crystal  space group  system  functional  remark  result
tetragonal perovskite BaTiO3  -  bismuth-for-barium substitution (BiBa)  DD-RSH-CAM  the perfect host is probably unstable at 0 K; a further charge may be stable  maximum stable charge state 1 e; lowest stable charge state 0.00 e
Ru(0001)/a-SiO2/Ru(0001) stack with 1.1 extra O atoms per nm²  -  Si atom (bonded to 3 O at 1.63 to 1.68 Å and 1 N at 1.65 Å; bonded to the added N; 4.6 Å into the amorphous SiO2 from the electrode's outer plane) at N on O's site (4.4 Å into the amorphous SiO2 from the electrode's outer plane) in a stack  LAK ΔSCF on r2SCAN geometries  atoms' shifts narrowly missed their lab check; one small model of the interface; the oxide's binding energies are probably too high  Si 2p BE (vs. EF, calibrated to one measured line) 101.12 eV
bixbyite Y2O3(111) fluorinated to 9.3 F nm⁻²  -  etch step *YF3 + *O + HF(g) + H2O(g) → *YF3-F + *O-H + H2O(g) (HF splitting its H-F bond over YF3 and O, with H2O as the proton's relay), supercell cross-section 1.94 nm²  rev-vdW-DF2//r2SCAN+rVV10  not checked against measurements; the surface has many forms, and lower ones may exist  co-adsorption energy of the two reactant molecules (negative if bound) -1.42 eV; ΣE(isolated products) − ΣE(isolated reactants) -0.14 eV; reaction energy before product desorption (relative to isolated reactants) -0.86 eV
InP  -  phosphorus-magnesium pair (PIn–MgIn), charge 0, spin 1/2, about C1 symmetry, nucleus: P with 1 P at 2.27 Å and 3 In at 2.61 to 2.65 Å, 4.05 Å from the atom with the most spin  DD-PBE0 on HSE06 geometries  the isotropic part lacks core polarization  isotropic hfcc a(³¹P) 118 MHz; dipolar ³¹P hyperfine coupling T (A∥ = A_iso + 2T) 20.7 MHz
fluorinated anatase TiO2(101), with 5.2 terminal F and 5.2 bridging F per nm², after adsorbing 0.9 HF per nm²  -  removal of one surface atom as TiF4(g), 1.16 nm^2 surface supercell  RPBE//r2SCAN+rVV10  not checked against measurements; an upper bound  E_rem, lowest value among the sites found, any ligands sourced from the surface 0.16 eV
cubic MgZn3Se4  P-43m  ruthenium-for-magnesium substitution (RuMg), ordered phase of the alloy  HSE06  -  dNN(Ru–Se) at q = +2 2.36 Å; off-center displacement of Ru (charge state +2) 0.02 Å; dNN(Ru–Se) at q = +1 2.39 Å; off-center displacement of Ru (charge state +1) 0.14 Å; dNN(Ru–Se) at q = 0 2.54 Å; off-center displacement of Ru (charge state 0) 0.00 Å
BN  F-43m  Mg on B's site next to Mg on B's site, charge 0, spin 1, about C2v symmetry, nucleus: B with 4 N at 1.47 to 1.59 Å, 1.47 Å from the atom with the most spin, mean of 2 alike  DD-PBE0 on HSE06 geometries  probably depends on the cell's size; the sign means little, as η is near 1  ¹¹B quadrupolar coupling constant CQ 0.46 MHz
uncovered (111) face of silver  -  band of the antisymmetric deformation of CH3 bonded to N (mixed with the antisymmetric deformation of CH3 bonded to Si; the lower in wavenumber of 2 such; 2 modes per cell) at the reacting site after the step SiMe3(NMe2) → SiMe3* + NMe2*, supercell cross-section 1.2 nm²  PBEsol  not checked against measurements; the product may have lower forms  absolute IR intensity A per cell (E-field perpendicular to the surface) 0.5 km/mol
amorphous SiO2 surface with OSiMe3 and OH coverages of 2.1 and 2.1 nm⁻², respectively  -  etch step (*O)3Si(OH) + HF(g) + H2O(g) → (*O)2SiF(OH) + *OH + H2O(g) (HF breaking the Si-O back bond, with H2O as the proton's relay), surface Si with pre-reaction bonds to O of 1.60, 1.61, 1.62 and 1.65 Å, of which the 1.61 Å one breaks, lateral cell area 1.45 nm²  transition-state theory on r2SCAN+rVV10  this method missed its lab check on barriers; a higher saddle may lie on the way; a lower path may exist; one patch of a glass that a learned potential made; one site of one small amorphous model; the products lie above the transition state  log₁₀[k(25 °C)/s⁻¹] for reaction from the adsorbed complex -12.1; log₁₀[k(250 °C)/s⁻¹] for reaction from the adsorbed complex -1.2; log₁₀[k(600 °C)/s⁻¹] for reaction from the adsorbed complex 4.7
pristine m-HfO2(001)  -  ordered monolayer of the thiol C6H5F9S (R-SH → RS* + H*, R = 1H,1H,2H,2H-perfluorohexyl, H* on a surface anion), surface density 3.79 molecules per nm², 1 in each cell  rev-vdW-DF2  not checked against measurements; the surface may rebuild to a lower form  grafting energy per molecule from the vapour onto the ungrafted surface (favourable when negative) -1.94 eV; monolayer formation energy per unit area from the uncoated surface and the gas (negative if favourable) -7.4 eV/nm²
bare Au(111)  -  ordered monolayer of the alcohol C10H5F17O (R-OH → RO* + ½ H2, R = 1H,1H,2H,2H-perfluorodecyl), 2.29 molecules per nm², 1 per cell  rev-vdW-DF2  this kind of calculation missed its lab check; such changes were mostly too negative; without the herringbone reconstruction  coating-induced work function change 0.38 eV
the reaction Al(dmap)(CH3)2* → Al(dmap)(CH3)* + CH3* on Al/Cu-terminated η2-CuAl(001) (axes b < c < a)  -  dmap: 1-dimethylamino-2-propoxide  r2SCAN+rVV10//rev-vdW-DF2  this method puts whole depositions too far uphill  reaction energy with each species adsorbed separately -0.02 eV
cubic HfC  Fm-3m  pure shear stress on the (111) plane in the [11-2] direction  r2SCAN  past the first instability in r2SCAN  normal strain εn across the shear plane at γ = 42% 12.2 %; normal strain εn across the shear plane at γ = 45.5% 14.4 %; normal strain εn across the shear plane at γ = 49% 16.8 %
hexagonal VSi2  P6_222  oxygen interstitial (O_i), O2 partial pressure of 1 bar, provided no compound precipitates  r2SCAN+rVV10 on rescaled r2SCAN geometries  not checked against measurements  log10 of the equilibrium concentration of dissolved O in atoms per host atom at 100 °C -6.4; log10 of the equilibrium concentration of dissolved O in atoms per host atom at 400 °C -5.6; log10 of the equilibrium concentration of dissolved O in atoms per host atom at 800 °C -5.1
reaction Ir(acac)(CO)2* → Ir(acac)(CO)* + CO* on Ir(211) precovered with 7.7 CO per nm²  -  1.82 nm² cell, acac: acetylacetonate  harmonic transition-state theory on r2SCAN+rVV10//rev-vdW-DF2  the same calculation in rev-vdW-DF2 missed its lab check on clean surfaces' barriers; an adsorbed state may be short-lived; it may split as it lands; may be too fast, as any rise to the separated fragments isn't counted  200 °C forward rate constant, log10(k/s⁻¹) 12.8; 300 °C forward rate constant, log10(k/s⁻¹) 12.8; 400 °C forward rate constant, log10(k/s⁻¹) 12.9
a-In–Ga–Zn–O with cation ratio In:Ga:Zn = 2:1:3  -  O atom (bonded to 1 In, 1 Ga and 1 Zn; 2.80 Å from the defect) at an O vacancy (charge +2; the missing O was bonded to 2 In and 2 Zn; nearest metals In at 2.3 Å, In at 2.6 Å, Zn at 2.7 Å, Zn at 3.0 Å and Zn at 3.1 Å)  r2SCAN  such values missed their lab check; a learned potential made the glass  ¹⁷O C_Q 5.39 MHz; asymmetry parameter η of the electric field gradient tensor 0.61
bare monoclinic ZrO2(-111)  -  reaction SiH2Cl2 → SiH2Cl* + Cl* (dissociative adsorption), 1.33 nm² cell  r2SCAN+rVV10  -  vacuum-aligned highest occupied eigenvalue of the initial slab -6.88 eV; E_LUMO of the slab vs. vacuum (before the step) -2.72 eV; dipole change Δp along the outward normal, adsorbed products vs. surface before the step -0.26 e Å
F-43m ZnSe host with aluminum incorporated at 1.56% of the zinc lattice positions (3.4×10²⁰ cm⁻³)  -  periodically repeated neutral dopants, lattice constants fixed at the undoped r2SCAN values, no SOC  LAK on r2SCAN geometries  not checked against measurements  penetration of the Fermi level into the rigid conduction band of the undoped host filled with as many electrons 0.802 eV; Fermi-level density of states N(EF) for the same number of electrons in rigid host bands 9.2e+20 per eV per cm³
wurtzite ZnO, clean (10-10) surface  -  ordered monolayer of the phosphonic acid C2H7O3P (R-PO(OH)2 → RPO3H* + H*, R = ethyl, H* on a surface anion), surface density 2.98 molecules per nm², 1 in each cell  BEEF-vdW on rev-vdW-DF2 geometries  not checked against measurements  grafting energy per molecule from the vapour onto the ungrafted surface (favourable when negative) -3.06 eV
AlN  P6_3mc  ordered alloy formed by replacing 1 out of every 8 Al atoms with B, wurtzite, charge-neutral Al7BN8 supercell, space group P3m1, uniaxial tension along [0001], other stress components relaxed  r2SCAN  not checked against measurements; the structure may change to another form before the highest stress; earlier instabilities weren't tested  ε_eng at peak tensile stress 19.1 %; relative change in theoretical tensile strength σth vs. the pure host -20.3 %
bixbyite In2O3  -  vanadium-for-indium substitution, charge +1, spin 1/2, on the In site with 6 O at a mean 2.19 Å, about C2 symmetry, nucleus: V with 6 O at 1.88 to 2.19 Å, part of the defect and with the most spin  DD-PBE0 on HSE06 geometries  not checked against measurements  ⁵¹V nuclear quadrupole coupling constant (NQCC) -5.20 MHz
O-site F dopant in a-InGaZnO4  -  O site, originally CN = 3 with r(O–Ga) = 1.84, 1.88 Å and r(O–Zn) = 2.03 Å  HISS  a learned potential made the glass; not checked against measurements; one site in one model; one of its charges may have a lower form; includes a lasting rearrangement of the glass  (-/+) transition level below the conduction band -1.08 eV
a-GaZnO (Ga:Zn = 2:1)  -  O atom (bonded to 2 Ga and 1 Zn; 3.02 Å from the defect) at an O vacancy with one H 3.4 Å away (charge +1; as H on metal; the missing O was bonded to 2 Ga and 1 Zn; the metals nearest to the vacant site are Ga at 1.7 Å, Ga at 2.0 Å, Zn at 2.1 Å, Ga at 3.3 Å and Zn at 3.4 Å)  r2SCAN  such values missed their lab check; a learned potential made the glass  ¹⁷O C_Q 4.62 MHz; asymmetry parameter η of the electric field gradient tensor 0.79
m-HfO2 (001) slab in vacuum (P21/c, 6 cation layers)  -  (2×1) slab cell, clean, 1 Al-for-Hf and 1 F-for-O substitutions per 53 Å² surface unit cell, dopants in the surface cation plane  LDA on r2SCAN+rVV10 geometries  not checked against measurements; includes a lasting rearrangement of the host  E_sol(Al) per Al, corundum and HF absorbed, monoclinic HfO2 and H2O expelled -1.723 eV per Al; vacuum-level offset of the doped film minus that of the undoped film (dopant-side face relative to the opposite face) 0.54 eV
H-capped diamond(111), each top C atom bonded to exactly one H  -  ordered monolayer of the alkene C20H40 (C-H* + R-CH=CH2 → C-CH2CH2R*, R = octadecyl), surface density 4.56 molecules per nm², 1 in each cell  r2SCAN+rVV10 on rev-vdW-DF2 geometries  this kind of calculation missed its lab check; such changes were mostly too negative  work function change upon coating (vacuum level shift, no band bending) -0.40 eV
amorphous In-Zn oxide (In:Zn = 5:1)  -  O atom (bonded to 3 In and 1 Zn at 2.05 to 2.23 Å) (the lower in coupling of 2 such), defect-free, quenched sample 7  HSE06 on r2SCAN geometries  such values missed their lab check; a learned potential made the glass  ¹⁷O C_Q -2.26 MHz
a-In–Ga–Zn–O with cation ratio In:Ga:Zn = 1:1:4  -  O atom (neighbours Zn at 1.96 Å (which has 4 O), Zn at 2.00 Å (4 O), In at 2.13 Å (5 O), In at 2.19 Å (5 O)), defect-free quenched configuration #5  r2SCAN ΔSCF  not checked against measurements; a learned potential made the glass  O 1s XPS binding energy shift vs. the mean over O atoms in the defect-free film -0.28 eV
amorphous In-Zn oxide (In:Zn = 1:3)  -  O atom (bonded to 2 In and 2 Zn; 2.99 Å from the defect) at an O vacancy (charge +2; the missing O was bonded to 1 In and 3 Zn; nearest metals Zn at 2.2 Å, Zn at 2.4 Å, Zn at 2.4 Å, In at 2.6 Å and Zn at 3.1 Å)  r2SCAN  such values missed their lab check; a learned potential made the glass  ¹⁷O C_Q -2.85 MHz; asymmetry parameter η of the electric field gradient tensor 0.25
gas-phase reaction of MoI4 with CH4 giving the oxidative-addition product MoH(CH3)I4  -  -  transition-state theory with Eckart tunneling on ωB97M-V//ωB97X-D3(BJ)  this method missed its lab check on rates; needs a change of spin, so may be far slower; may be far slower at low pressure; a path in another spin may be far faster  common logarithm of the limiting high-pressure second-order rate constant in cm³/(molecule·s) at 100 °C via the singlet pathway -43.9; common logarithm of the limiting high-pressure second-order rate constant in cm³/(molecule·s) at 200 °C via the singlet pathway -37.3; common logarithm of the limiting high-pressure second-order rate constant in cm³/(molecule·s) at 300 °C via the singlet pathway -32.9; common logarithm of the limiting high-pressure second-order rate constant in cm³/(molecule·s) at 400 °C via the singlet pathway -29.8
interstitial B hopping along the Σ3 (112)[1-10] symmetric tilt grain boundary in NiAl with the CsCl structure  -  -  PBEsol  not checked against measurements  energy of the defect at the boundary minus that of the same defect in bulk NiAl -1.82 eV
alpha-Al2O3  R-3c  tungsten-for-aluminum substitution (WAl), spin-polarized, total moment 3 μB at charge state 0 and 2 μB at charge state -1  HISS  a lower state was found  configuration coordinate displacement ΔQ for the 0/-1 transition 1.94 amu^½ Å; maximum atomic displacement between charge states 0 and -1 0.13 Å
INT2, aqueous Si–N bond cleavage of silicon nitride cluster Si(OH)3–NHSiH3 by F⁻  -  2 further explicit waters, etchant at 1 mol/L, associative path; at this point: adduct  B3LYP-D4/C-PCM  -  Si–N(leaving group) distance 2.000 Å; d(Si–F) of the new bond 1.711 Å; angle between the newly formed bond and the leaving-group bond 176 deg